Task: estimate the r2SCAN meta-GGA result for tetragonal Ba2ScHO3 [I4mm].
Answer: shear modulus G 43.5 GPa, Young's modulus 111 GPa, lateral contraction ratio ν 0.27, density 5.22 g/cm3, bulk modulus 79.7 GPa and A_U 0.53

Q: What does r2SCAN meta-GGA give for tetragonal Zr5FeRu4 [P4/mmm]?
A: The Fermi-level density of states is 0.28 per eV per atom.

Task: estimate the r2SCAN meta-GGA result for orthorhombic Sc6Ru5In [Immm].
Answer: Sc 3d orbital occupancy per atom 1.8, DOS-weighted average of E − E_F over occupied Sc 3d states -1.86 eV, Ru 4d orbital occupancy per atom 7.6, DOS-weighted average of E − E_F over occupied Ru 4d states -1.79 eV, In 5s orbital occupancy per atom 1.2 and DOS-weighted average of E − E_F over occupied In 5s states -6.32 eV

Q: What does r2SCAN meta-GGA give for rhombohedral MgRh2Sn4 [R-3m]?
A: The single-crystal elastic constant C11 is 124 GPa, the single-crystal elastic constant C12 is 64.7 GPa, the single-crystal elastic constant C13 is 55.8 GPa, the single-crystal elastic constant C33 is 126 GPa, the single-crystal elastic constant C44 is 34.4 GPa and the single-crystal elastic constant C14 is -5.5 GPa.

Q: What does r2SCAN+U give for monoclinic BaCdPuO5 [C2/c]?
A: The magnetic moment per atom is 0.00 μ_B/atom.

Task: estimate the HSE06 hybrid DFT result for orthorhombic UTe2Cl [Cmcm].
Answer: calculated direct band gap 0.08 eV

Task: estimate the r2SCAN meta-GGA result for tetragonal HfTiSi2As2 [P4mm].
Answer: shortest Si–Si bond length 2.49 Å, shortest Ti–As distance 2.65 Å and shortest Hf–As distance 2.71 Å

Task: estimate the HSE06 hybrid DFT result for monoclinic EuY2UN4 [P21/m].
Answer: calculated E_gap 0.00 eV